Computed values

| Formula | Case | Functional | Remark | Result |
|---|---|---|---|---|
| Ru-site Ag at the [1-10] symmetric tilt Σ3 (111) grain boundary in CsCl-type RuAl | solute swapped for a Ru atom 1.2 Å from the plane of the boundary, one per 0.62 nm² of boundary area | DFT-r2SCAN | not checked against measurements | segregation energy from a substitutional site in bulk RuAl (negative if bound) 0.75 eV |
| Ru substituting for Al at the coincidence interface of RuAl(110) with O-terminated α-quartz SiO2(0001) | one antisite atom per 1.26 nm², matched at 10:6 surface cells, rotated by 0°, SiO2 strained by 1.1% and -1% | RPBE | not checked against measurements; an idealized interface, with no sites tried inside the SiO2; the partner has distorted; the host has moments that may be an artifact; the interface was relaxed in a higher electronic state | segregation energy from a substitutional site in bulk RuAl (negative if bound) (most stable site) -0.10 eV |